Simulation summary

Formula	Case	Theory	Remark	Result
gas-phase dissociation Ga(O2CH)3⁻ (rearranged) → Ga(O2CH)2 + O2CH⁻	-	ωB97M-V//ωB97X-D3(BJ)	not checked against measurements	dissociation energy at 0 K 2.09 eV
adsorbed AlH$_3$ on Rh(111)	-	detailed balance with unit sticking on rev-vdW-DF2	this method missed its lab check on binding energies	log10 of the desorption rate constant in s⁻¹ (200 °C) -23.1; log10 of the desorption rate constant in s⁻¹ (300 °C) -16.4; log10 of the desorption rate constant in s⁻¹ (400 °C) -11.6
ScCl$_3$···SiH$_3$N(CH$_3$)$_2$ reactant complex on the gas-phase ligand-exchange pathway to Sc(N(CH$_3$)$_2$)Cl$_2$ + SiH$_3$Cl	singlet	ωB97X-D3(BJ)	-	Sc-Cl distance (bond that the reaction breaks) 2.30 Å; Sc-Cl Mayer bond order (bond that the reaction breaks) 1.00; Si-N distance (bond that the reaction breaks) 1.80 Å; Si-N Mayer bond order (bond that the reaction breaks) 0.84; Sc-N distance (bond that the reaction forms) 2.22 Å; Sc-N Mayer bond order (bond that the reaction forms) 0.43
amorphous In-Zn oxide (In:Zn = 1:3)	O atom (bonded to 4 Zn; 1.93 Å from the defect) at interstitial H (charge +1; as a hydroxyl; nearest metals Zn at 2.5 Å, Zn at 2.5 Å, Zn at 2.6 Å, Zn at 2.6 Å and Zn at 2.6 Å)	r²SCAN	not checked against measurements; a learned potential made the glass; includes a lasting rearrangement of the glass; without the cell's charged background, about 0.2 eV higher per unit of positive charge; with the core hole its sign may differ	initial-state O 1s binding-energy shift (relative to its element's mean in the defect-free film) -0.10 eV; initial-state O 1s binding-energy shift (relative to the same atom without the defect) 0.20 eV
AbA BcB CbC BaB polytype of 4-layer MoS$_2$	sites lettered from the bottom, anions in capitals	optB86b-vdW	not checked against measurements	mean electrostatic potential at layer 2's atoms minus layer 1's (from the bottom) -50.4 mV; mean electrostatic potential at layer 3's atoms minus layer 2's (from the bottom) -1.2 mV; mean electrostatic potential at layer 4's atoms minus layer 3's (from the bottom) -65.3 mV
S at the Σ9 (114)[1-10] symmetric tilt grain boundary in bcc Mo	1.19 solute atoms per nm²	RPBE	the same calculation in r2SCAN missed its lab check	segregation energy from its most stable site in bulk Mo (negative if bound) (most stable site) -2.55 eV
gas-phase dissociation PbMe2 → PbMe + CH3	-	PBE0-D3(BJ)//ωB97X-D3(BJ)	not checked against measurements	bond dissociation energy at 0 K 1.84 eV
gas-phase dissociative electron attachment e⁻ + Al(EtCp)Me → AlMe + EtCp⁻	-	r2SCAN-D4//ωB97X-D3(BJ)	not checked against measurements	thermochemical threshold energy at 0 K 0.58 eV